formula	symmetry	case	theory	remark	result	expt.
Pt<sub>3</sub>SSe<sub>2</sub>Te<sub>3</sub>	-	2D sheet	DFT (LDA)	doubtful	density of electronic states g(E) within roughly 0.2 eV on either side of the Fermi level 0.260 states/eV per atom	-
ZrMoN<sub>2</sub>	P-3m1	external pressure of 5 GPa	revTPSS	doubtful	density of electronic states g(E) within roughly 0.2 eV on either side of the Fermi level 0.297 states/eV per atom	-
NbMoS4	P-6m2	-	TPSS	-	density of electronic states g(E) within roughly 0.2 eV on either side of the Fermi level 0.423 states/eV per atom	-
V<sub>2</sub>O<sub>2</sub>Se	I4<sub>1</sub>md	-	WC	-	density of electronic states g(E) within roughly 0.2 eV on either side of the Fermi level 0.804 states/eV per atom; spin polarisation of the electronic states near the Fermi level 35.19 %; largest on-site spin moment 1.131 μ_B	-
alpha-tin monoxide	-	biaxially strained by -2.4% in the (001) plane	WC	-	density of electronic states g(E) within roughly 0.2 eV on either side of the Fermi level 0.070 states/eV per atom	-
IrPt<sub>2</sub>NiGe<sub>2</sub>	P-4m2	-	WC	-	density of electronic states g(E) within roughly 0.2 eV on either side of the Fermi level 0.384 states/eV per atom	-
Ba<sub>2</sub>SbTaO<sub>6</sub>	P4/mmm	-	PW91	-	density of electronic states g(E) within roughly 0.2 eV on either side of the Fermi level 0.097 states/eV per atom	-
FeCl<sub>2</sub> (ferrous chloride)	R-3m	biaxially strained by +1.5% in the (0001) plane	vdW-DF2	-	density of electronic states g(E) within roughly 0.2 eV on either side of the Fermi level 1.182 states/eV per atom; Fermi velocity averaged over the Fermi surface 0.975 10⁵ m/s; spin polarisation of the electronic states near the Fermi level -100 %; largest on-site spin moment 3.572 μ_B	unstrained FeCl2 (R-3m): ordered moment 4.2 μB (for Fe, 4.2 K)
Ba<sub>2</sub>TaSnO<sub>6</sub>	P4/mmm	biaxially strained by +2.4% in the (100) plane	DFT (PBEsol)	-	density of electronic states g(E) within roughly 0.2 eV on either side of the Fermi level 0.092 states/eV per atom; energy relative to the unstrained structure 13.97 meV per atom; average of the two in-plane principal stresses (tension taken as positive) 6.311 GPa	-
NbWSTe<sub>3</sub>	P3m1	-	vdW-DF-cx	-	density of electronic states g(E) within roughly 0.2 eV on either side of the Fermi level 0.742 states/eV per atom	-
TiTaO<sub>4</sub>	Cmmm	+1% (100) biaxial strain, out-of-plane dimension fixed	DFT (PBEsol)	-	density of electronic states g(E) within roughly 0.2 eV on either side of the Fermi level 0.532 states/eV per atom; spin polarisation of the electronic states near the Fermi level 47.27 %; largest on-site spin moment 0.459 μ_B; energy relative to the unstrained structure 3.330 meV per atom; average of the two in-plane principal stresses (tension taken as positive) 5.293 GPa	-
Zr<sub>2</sub>TaMoSi<sub>4</sub>	Pmm2	fixed Ti<sub>2</sub>TaMoSi<sub>4</sub> cell	DFT (r2SCAN)	doubtful: it relaxed to a cell whose proportions differ from the given one's by over 8%	density of electronic states g(E) within roughly 0.2 eV on either side of the Fermi level 0.359 states/eV per atom	-
Zr3Sn	Fm-3m	-	DFT (PBEsol)	-	density of electronic states g(E) within roughly 0.2 eV on either side of the Fermi level 1.449 states/eV per atom; Fermi velocity averaged over the Fermi surface 2.309 10⁵ m/s	-
Cd<sub>3</sub>Se<sub>2</sub>Te	P-3m1	-	WC	-	density of electronic states g(E) within roughly 0.2 eV on either side of the Fermi level 0.214 states/eV per atom	-
Ti<sub>3</sub>MoSi<sub>3</sub>Ge	Pm	under uniaxial strain of -1% in the [100] direction	DFT (PBEsol)	doubtful: it relaxed to a cell whose proportions differ from the given one's by over 8%	density of electronic states g(E) within roughly 0.2 eV on either side of the Fermi level 0.583 states/eV per atom; energy relative to the unstrained structure 0.755 meV per atom; stress along the uniaxial loading direction (positive for tension) -1.633 GPa	-
SnC (tin carbide)	P-6m2	-	rev-vdW-DF2	-	density of electronic states g(E) within roughly 0.2 eV on either side of the Fermi level 0.476 states/eV per atom; Fermi velocity averaged over the Fermi surface 7.911 10⁵ m/s; relative energy vs. the Imm2 polymorph 543.8 meV per atom	-
IrNiGeSi	Pm	-	MS2	-	density of electronic states g(E) within roughly 0.2 eV on either side of the Fermi level 0.347 states/eV per atom	-
CdSn3O4	Pm-3m	on the lattice of CdNi3O4	TPSS	-	density of electronic states g(E) within roughly 0.2 eV on either side of the Fermi level 0.151 states/eV per atom	-
ordered PdGe<sub>0.5</sub>Si<sub>0.5</sub>	Pmc2<sub>1</sub>	-	DFT (PBEsol)	-	density of electronic states g(E) within roughly 0.2 eV on either side of the Fermi level 0.277 states/eV per atom	-
NiAs-type MoN	P63/mmc	-1.2% uniaxial strain along [0001]	DFT (LDA)	-	density of electronic states g(E) within roughly 0.2 eV on either side of the Fermi level 0.442 states/eV per atom; Fermi velocity averaged over the Fermi surface 7.179 10⁵ m/s; energy relative to the unstrained structure 2.906 meV per atom; stress along the uniaxial loading direction (positive for tension) -8.301 GPa	-
NbW2Mo2	Fmm2	+0.75% biaxial strain in the (001) plane	rSCAN	-	density of electronic states g(E) within roughly 0.2 eV on either side of the Fermi level 0.450 states/eV per atom	-
Si<sub>3</sub>Ge<sub>2</sub>Sn	P3m1	-	DFT (PBE)	-	density of electronic states g(E) within roughly 0.2 eV on either side of the Fermi level 0.078 states/eV per atom	-
WMo<sub>3</sub>Ir<sub>2</sub>Pt<sub>2</sub>	Pmm2	under uniaxial strain of +3.6% in the [010] direction	RPBE	-	density of electronic states g(E) within roughly 0.2 eV on either side of the Fermi level 0.584 states/eV per atom	-
In<sub>3</sub>AlNSb<sub>3</sub>	Pmm2	biaxially strained by -0.5% in the (001) plane	SCAN	-	density of electronic states g(E) within roughly 0.2 eV on either side of the Fermi level 0.189 states/eV per atom	-
SnTiC<sub>2</sub>	R-3m	biaxially strained by -3.6% in the (0001) plane	revPBE	-	density of electronic states g(E) within roughly 0.2 eV on either side of the Fermi level 0.258 states/eV per atom; Fermi velocity averaged over the Fermi surface 5.027 10⁵ m/s; energy relative to the unstrained structure 45.77 meV per atom; average of the two in-plane principal stresses (tension taken as positive) -17.51 GPa	-
TiNb<sub>2</sub>MoN<sub>4</sub>	P-3m1	biaxially strained by -1.5% in the (0001) plane	SCAN	-	density of electronic states g(E) within roughly 0.2 eV on either side of the Fermi level 0.348 states/eV per atom	-
TiTaRuCo	F-43m	external pressure of 2 GPa	optB86b-vdW	-	density of electronic states g(E) within roughly 0.2 eV on either side of the Fermi level 0.751 states/eV per atom; Fermi velocity averaged over the Fermi surface 3.332 10⁵ m/s; spin polarisation of the electronic states near the Fermi level 13.80 %; largest on-site spin moment 1.109 μ_B	-
NbVN<sub>2</sub>	P3m1	-	vdW-DF-cx	doubtful: the average over energy may be far from the value at the Fermi level itself, and can even change the other way	density of electronic states g(E) within roughly 0.2 eV on either side of the Fermi level 0.550 states/eV per atom	-
Mg3Cu2O5	Immm	-	PBEsol+D3(BJ)+U	-	density of electronic states g(E) within roughly 0.2 eV on either side of the Fermi level 0.465 states/eV per atom; spin polarisation of the electronic states near the Fermi level -100 %; largest on-site spin moment 0.556 μ_B	-
MoGa2B2	Imm2	on the lattice of MoAl2B2	DFT (PBEsol)	doubtful	density of electronic states g(E) within roughly 0.2 eV on either side of the Fermi level 0.052 states/eV per atom	-
Hf<sub>2</sub>CN	Pmmn	-2.4% (100) biaxial strain, out-of-plane dimension fixed	DFT (PBE)	-	density of electronic states g(E) within roughly 0.2 eV on either side of the Fermi level 0.190 states/eV per atom; energy relative to the unstrained structure 30.66 meV per atom; average of the two in-plane principal stresses (tension taken as positive) -17.18 GPa	-
NbP (niobium phosphide)	F-43m	-	DFT (PBEsol)	-	density of electronic states g(E) within roughly 0.2 eV on either side of the Fermi level 1.010 states/eV per atom; Fermi velocity averaged over the Fermi surface 3.083 10⁵ m/s; relative energy vs. the I41md polymorph 1083 meV per atom	-